{"compound": "B2 cobalt aluminide(110) surface", "space_group": "Pm-3m, No. 221", "system": "film 10.0 angstroms in thickness", "method": "DFT-r2SCAN", "surface energy per unit area [J/m^2]": 2.45}
{"compound": "ordered In0.25Ga0.75N(010) surface", "space_group": "Cm, No. 8", "system": "film 8.2 angstroms in thickness", "method": "PET-OMAD-S+D3(BJ) (machine-learned potential)", "surface energy per unit area [J/m^2]": 1.99}
{"compound": "RuCoPtNi(110) surface", "space_group": "P4mm, No. 99", "system": "film 7.4 angstroms in thickness", "method": "DFT-r2SCAN", "remark": "doubtful: it includes the strain energy of another functional's geometry", "surface energy per unit area [J/m^2]": 2.44}
{"compound": "Ta3Ge2Si4(001) surface", "space_group": "C2, No. 5", "system": "film 6.7 angstroms in thickness", "method": "MACE-MPA-0 (machine-learned potential)", "surface energy per unit area [J/m^2]": 1.62}
{"compound": "ZrRuP", "space_group": "Pnma", "system": "(001) surface, 7.3 Å film", "method": "DFT-PBE", "remark": "doubtful: it includes the strain energy of another functional's geometry", "surface energy per unit area [J/m^2]": 2.43}
{"compound": "AgIn(11-20) surface", "space_group": "P3m1, No. 156", "system": "film 9.8 angstroms in thickness", "method": "PET-MAD-S 1.6 (machine-learned potential)", "surface energy per unit area [J/m^2]": 0.48}
{"compound": "PdAu2", "space_group": "I4/mmm", "system": "(001) surface, 18.1 Å film", "method": "EAM (force field)", "surface energy per unit area [J/m^2]": 1.11}
{"compound": "Ga3AlN4", "space_group": "P3m1", "system": "(11-20) surface, 4.8 Å film", "method": "PET-OMAD-S (machine-learned potential)", "surface energy per unit area [J/m^2]": 2.01}
{"compound": "NbC (niobium monocarbide)", "space_group": "P6_3/mmc, No. 194", "system": "(11-20) surface plane, film 6.2 angstroms in thickness", "method": "DFT-PBEsol", "surface energy per unit area [J/m^2]": 3.29, "observed": "NbC (Fm-3m): mean surface energy 2.35 J/m²"}
{"compound": "CoPtAuCu(110) surface", "space_group": "Pmm2, No. 25", "system": "film 4.4 angstroms in thickness", "method": "EAM (force field)", "surface energy per unit area [J/m^2]": 1.77}
{"compound": "CdHg4Se4Te", "space_group": "Imm2", "system": "(010) surface, 6.7 Å film", "method": "PBE+D3(BJ)", "remark": "doubtful: it includes the strain energy of another functional's geometry", "surface energy per unit area [J/m^2]": 0.34}
{"compound": "MnFe3(11-20) surface", "space_group": "P-6m2, No. 187", "system": "film 6.1 angstroms in thickness", "method": "SevenNet-0 (machine-learned potential)", "surface energy per unit area [J/m^2]": 2.22}
{"compound": "α-titanium(0001) surface", "system": "film 9.2 angstroms in thickness", "method": "DFT-PBE", "surface energy per unit area [J/m^2]": 1.96, "observed": "Ti (P63/mmc): mean surface energy 1.7 J/m²"}
{"compound": "Fe3Sn", "space_group": "P63/mmc", "system": "(0001) surface, 8.5 Å film", "method": "MACE-MPA-0 (machine-learned potential)", "surface energy per unit area [J/m^2]": 1.37}
{"compound": "RuRh", "space_group": "R-3m", "system": "(11-20) surface, 8.0 Å film", "method": "DFT-PBEsol", "surface energy per unit area [J/m^2]": 3.12}
{"compound": "CaZnBiF(100) surface", "space_group": "P4/nmm, No. 129", "system": "film 4.2 angstroms in thickness", "method": "r2SCAN+SOC", "remark": "doubtful: it includes the strain energy of another functional's geometry", "surface energy per unit area [J/m^2]": 0.38}
{"compound": "rutile HfO2", "space_group": "P42/mnm", "system": "(001) surface, 9.6 Å film", "method": "vdW-DF-C09", "remark": "doubtful: it includes the strain energy of another functional's geometry", "surface energy per unit area [J/m^2]": 2.11}
{"compound": "ordered Zr0.25Ti1.75N(010) surface", "space_group": "Amm2, No. 38", "system": "film 3.5 angstroms in thickness", "method": "revPBE", "remark": "doubtful: it includes the strain energy of another functional's geometry", "surface energy per unit area [J/m^2]": 2.27}
{"compound": "LaMnSi", "space_group": "P4/nmm", "system": "(100) surface, 8.0 Å film", "method": "CHGNet 0.3.0 (machine-learned potential)", "surface energy per unit area [J/m^2]": 0.84}
{"compound": "NbWTi2O8", "space_group": "Immm", "system": "(001) surface, 10.2 Å film", "method": "DFT-PBEsol", "surface energy per unit area [J/m^2]": 0.80}
{"compound": "Ti3Nb", "space_group": "I4/mmm", "system": "(100) surface, 6.0 Å film", "method": "SevenNet-0 (machine-learned potential)", "surface energy per unit area [J/m^2]": 1.81}
{"compound": "CoRu", "space_group": "R-3m", "system": "(11-20) surface, 7.7 Å film", "method": "DFT-PBEsol", "surface energy per unit area [J/m^2]": 2.99}
{"compound": "ordered TiSi0.5Ge0.5(010) surface", "space_group": "P2_1/m, No. 11", "system": "film 3.6 angstroms in thickness", "method": "DFT-PBEsol", "surface energy per unit area [J/m^2]": 1.95}
{"compound": "MgSiO3 (magnesium metasilicate)", "space_group": "C2/m, No. 12", "system": "(001) surface plane, film 16.5 angstroms in thickness", "method": "rigid-ion Morse (force field)", "surface energy per unit area [J/m^2]": 1.59}
{"compound": "VReSi4(100) surface", "space_group": "C2/m, No. 12", "system": "film 15.3 angstroms in thickness", "method": "DFT-PBEsol", "surface energy per unit area [J/m^2]": 2.69}
{"compound": "ordered Sn0.5Ge0.5S(010) surface", "space_group": "Cm, No. 8", "system": "film 3.9 angstroms in thickness", "method": "revPBE", "remark": "doubtful: it includes the strain energy of another functional's geometry", "surface energy per unit area [J/m^2]": -0.07}
{"compound": "Cd2PCl(11-20) surface", "space_group": "R3m, No. 160", "system": "film 10.8 angstroms in thickness", "method": "BLYP", "remark": "doubtful: it includes the strain energy of another functional's geometry", "surface energy per unit area [J/m^2]": 0.12}
{"compound": "IrRh(110) surface", "space_group": "Pmmm, No. 47", "system": "film 8.9 angstroms in thickness", "method": "DFT-PBE", "surface energy per unit area [J/m^2]": 2.18}
{"compound": "BaAl2P2(11-20) surface", "space_group": "P6_3/mmc, No. 194", "system": "film 6.0 angstroms in thickness", "method": "DFT-PBE", "surface energy per unit area [J/m^2]": 0.70}
{"compound": "PbMgSe2", "space_group": "R-3m", "system": "(11-20) surface, 8.1 Å film", "method": "SCAN", "remark": "doubtful: it includes the strain energy of another functional's geometry", "surface energy per unit area [J/m^2]": 0.39}
{"compound": "CuAu(010) surface", "space_group": "C2/m, No. 12", "system": "film 5.5 angstroms in thickness", "method": "DFT-PBE", "surface energy per unit area [J/m^2]": 1.05}
{"compound": "rock salt cadmium(II) oxide(001) surface", "system": "film 9.4 angstroms in thickness", "method": "BLYP", "remark": "doubtful: it includes the strain energy of another functional's geometry", "surface energy per unit area [J/m^2]": 0.28, "observed": "CdO (Fm-3m): mean surface energy 0.5 J/m² (rough surface enthalpy from heat of dissolution of powder, heat of solution calorimetry)"}